DFT results

| Formula | Space group | System | Method | Remark | Result |
|---|---|---|---|---|---|
| K2SnCl6 | P21/c | +1.6% biaxial strain in the (010) plane | PET-OMat-S (machine-learned potential) | - | energy relative to the unstrained cell 0.543 meV/atom; mean in-plane stress, positive in tension 0.176 GPa |
| cubic rubidium trifluorozincate | - | +1% biaxial strain in the (110) plane | PET-OMAD-S (machine-learned potential) | - | energy relative to the unstrained cell 1.163 meV/atom; mean in-plane stress, positive in tension 1.327 GPa |
| wurtzite cadmium monoxide | - | +2% biaxial strain in the (0001) plane, other dimensions held | DFT (PBEsol) | - | energy relative to the unstrained cell 9.063 meV/atom; mean in-plane stress, positive in tension 4.454 GPa |
| 18R-zinc(II) sulfide | R3m | +1% biaxial strain in the (0001) plane | DFT (PBE) | - | energy relative to the unstrained cell 1.592 meV/atom; mean in-plane stress, positive in tension 1.415 GPa |
| zirconium titanate (ZrTiO4) | I-4m2 | +2% biaxial strain in the (001) plane | rigid-ion Morse (force field) | - | energy relative to the unstrained cell 12.57 meV/atom; mean in-plane stress, positive in tension 7.617 GPa |
| PbSiGe2 | P3m1 | +1% biaxial strain in the (0001) plane | DFT (PBEsol) | doubtful | energy relative to the unstrained cell 1.733 meV/atom |
| lanthanum yttrium aluminum oxide LaYAl2O6 | R32 | -1.2% uniaxial strain along [0001] | DFT (PBEsol) | - | energy relative to the unstrained cell 1.727 meV/atom; uniaxial stress, positive in tension -4.223 GPa; hole mass (harmonic mean over directions) 0.959 m_e |
| barium lanthanum iron oxide Ba2LaFe3O9 | P-3m1 | +1% uniaxial strain along [11-20] | PET-OMat-S (machine-learned potential) | - | energy relative to the unstrained cell 0.828 meV/atom; uniaxial stress, positive in tension 2.058 GPa |
| Ga2Al3As4Sb | R3m | +2.4% biaxial strain in the (10-10) plane | PET-OMat-S (machine-learned potential) | - | energy relative to the unstrained cell 10.73 meV/atom; mean in-plane stress, positive in tension 2.771 GPa |
| alpha-PbO2-type SnO2 | Pbcn | +2% biaxial strain in the (010) plane, other dimensions held | rigid-ion Morse (force field) | - | energy relative to the unstrained cell 13.78 meV/atom; mean in-plane stress, positive in tension 8.912 GPa |
| gallium aluminum phosphide GaAlP2 | P-4m2 | -1.2% biaxial strain in the (110) plane | rSCAN | - | energy relative to the unstrained cell 2.775 meV/atom; mean in-plane stress, positive in tension -1.789 GPa |
| NiAs-type PtSn | P63/mmc | -0.5% uniaxial strain along [0001] | PET-MAD-S 1.6 (machine-learned potential) | - | energy relative to the unstrained cell 0.452 meV/atom; uniaxial stress, positive in tension -1.388 GPa |
| Al2GaP2As | P3m1 | +2% uniaxial strain along [11-20] | GFN1-xTB (tight binding) | - | energy relative to the unstrained cell 2.447 meV/atom; uniaxial stress, positive in tension 1.768 GPa |
| Ti3Se5S | - | 2D sheet, +1.5% biaxial strain in its plane | PET-MAD-S 1.6 (machine-learned potential) | - | energy relative to the unstrained cell 4.234 meV/atom; mean in-plane stress, positive in tension 1.233 N/m |
| rubidium niobium oxide RbNb2O5 | Cmmm | -1.5% biaxial strain in the (001) plane | PET-MAD-S 1.6 (machine-learned potential) | - | energy relative to the unstrained cell 7.205 meV/atom; mean in-plane stress, positive in tension -6.203 GPa |
| Sn3S5Se | P3m1 | -3% uniaxial strain along [0001] | SevenNet-l3i5+D3(BJ) (machine-learned potential) | - | energy relative to the unstrained cell 2.076 meV/atom; uniaxial stress, positive in tension -1.020 GPa |